DFT results

scandium indium oxide (ScInO3) (R-3, no. 148), +1% isotropic strain within the (0001) plane
functional: hybrid DFT (HSE06)
calculated direct gap E_g,dir: 4.505 eV

BaCaYTaO6 (F-43m, no. 216)
functional: PBE0@PBE
calculated direct gap E_g,dir: 5.897 eV